compound & space group & system & method & result & lab value \\
\hline
ordered W$_{0.25}$Mo$_{0.75}$ & Fm$\bar{3}$m & - & DFT-r2SCAN & share of the equilibrium shape on {100} 0.0 % & - \\
orthorhombic Fe3B & Pnma & - & DFT-r2SCAN & density 7.45 g/cm³; energy above competing phases 21 meV/atom; cohesive energy 5.21 eV/atom; states at Fermi level 0.43 per eV per atom & Fe3B (phase not stated): density = 7.383 g/cm³ (X-ray) \\
ScRe3Al6B2 & P6/mmm & - & DFT-r2SCAN & volume 14.0 Å³/atom & - \\
CuAl$_{2}$PN$_{4}$ & I$\bar{4}$ & (1 0 1) surface plane & DFT-r2SCAN & surface energy 2.29 J/m2 & - \\
NiRuPt$_{4}$ & P3m1 & - & DFT-r2SCAN & shear modulus 95 GPa; Young's modulus 253 GPa & - \\
La$_{2}$HfN$_{2}$S$_{2}$ & I4$_{1}$/acd & - & DFT-r2SCAN & density 6.76 g/cm³; energy above competing phases -13 meV/atom; cohesive energy 6.45 eV/atom & - \\
Y16CdSi11 & P-4 & - & DFT-r2SCAN & density 4.45 g/cm³; energy above competing phases 37 meV/atom; cohesive energy 4.99 eV/atom; states at Fermi level 0.27 per eV per atom & - \\
Sc$_{2}$Hf$_{5}$O$_{13}$ & P1 & - & DFT-HSE06 & formation energy -3.63 eV/atom & - \\